SnGe3 (#160), neutral vacant tin site, 28 atoms per supercell by WC => density of electronic states g(E) within roughly 0.4 eV on either side of the Fermi level 0.244 states/eV per atom
rock salt magnesium selenide (#225), (110) face, t_film = 7.8 Å by DFT (PBE) => average nearest-neighbor distance 2.585 Å, vertical distance between the film's topmost and bottommost nuclei 6.175 Å, smallest interatomic separation 2.559 Å
chalcopyrite silver gallium selenide, (110) face, t_film = 8.6 Å by HSE06@PBE => valence band maximum below the vacuum level 6.4 eV
boron nitride (#156), +1% biaxial strain in the (0001) plane by hybrid DFT (HSE06) => computed maximum gap around the Fermi energy 5.596 eV, computed energy separation between the highest filled and lowest empty states 5.596 eV; vs expt.: unstrained BN (hexagonal, P63/mmc): band gap = 6.4 eV (approximate)
PbBr2 (P42/mnm), (100) surface, 14.1 Å film by DFT (PBEsol) => EA 3.9 eV
Re2Sn2AsS7 (#156), small pair separation by PBE+D3(BJ) => density of electronic states g(E) within roughly 0.4 eV on either side of the Fermi level 0.306 states/eV per atom, pair association energy (negative favors association) 0.230 eV
antimony oxysulfide, freestanding sheet by DFT (PBEsol) => formation energy per atom -0.6 eV per atom
alpha-germanium selenide (#62), freestanding sheet, 2-layer slab by rev-vdW-DF2 => average nearest-neighbor distance 2.560 Å, distance between the outermost atomic planes 8.148 Å, average spacing between adjacent layers 5.516 Å
Zr2Ag (I4/mmm), (001) surface, 17.9 Å film by DFT (PBEsol) => average nearest-neighbor distance 2.965 Å, vertical distance between the film's topmost and bottommost nuclei 15.61 Å, smallest interatomic separation 2.946 Å
In3GaSe3S (Pm), sheet, 2 layers by r2SCAN+rVV10 => cleavage energy Ecl 0.3 J/m²
Ga2AsBi (#160), (11-20) face, t_film = 8.5 Å by DFT (PBEsol) => EA 3.9 eV
theta-CuAl2, substitutional zinc impurity at the aluminum site, 1/16 substitution by DFT (PBE) => unit-cell parameter a 6.066 Å, unit-cell edge length c 4.863 Å, mean dopant–neighbour distance over the 15 closest atoms 2.945 Å, atomic volume change ΔΩ/Ω0 -0.072 %
A15 triniobium aluminide (#223) by DFT (PBEsol) => atomic volume 17 Å³/atom
fcc cobalt by DFT (PBEsol) => net spin moment 1.6 μ_B/atom; vs expt.: saturation moment per atom = 1.7 μB (fcc, approximate value)
PbSO3 (P21/m), (010) surface, 8.0 Å film by RPBE (remark: doubtful: it includes the strain energy of another functional's geometry) => surface energy per unit area 0.4 J/m²
gallium phosphide, (110) face, t_film = 9.7 Å by WC (remark: doubtful: it includes the strain energy of another functional's geometry) => surface energy per unit area 0.9 J/m²; vs expt.: surface energy = 1.9 J/m² (zinc-blende, (110) face)